DFT results

Compound & Symmetry & System & Theory & Remark & Result \\
\hline
Ir & Fm$\bar{3}$m & C interstitial, C at the most stable site, with 6 Ir neighbors, diamond reference & RPBE on rescaled r2SCAN geometries & the same calculation in r2SCAN missed its lab check on heats of solution & solution energy (without zero-point energy) 2.46 eV \\
HF-induced splitting of In(OH)F(H$_{2}$O)-NHIn(OH)$_{2}$(H$_{2}$O) (InN model cluster) at its In–N bond under aqueous conditions & - & extra explicit waters: 3, etchant: 1 M, path: new group binds to the metal first & PBE0-D3(BJ)/SMD//B3LYP-D4 & this method missed its lab check; includes the metal's uptake of water; the metal may hold too few waters; forms with a further bridge, which can be much lower, were left out & Gibbs energy of the reactant complex relative to the separated reactants (25 °C) -47.7 kJ/mol; Gibbs energy of the first transition state relative to the separated reactants (In-F forms and In-O breaks, 25 °C) -7.7 kJ/mol; Gibbs energy of the intermediate relative to the separated reactants (with the bond whole and a new group other than water on the metal, 25 °C) -53.9 kJ/mol; Gibbs energy of the second transition state relative to the separated reactants (In-N breaks and H transfer, 25 °C) 5.2 kJ/mol; Gibbs energy of the product complex relative to the separated reactants (25 °C) -58.0 kJ/mol \\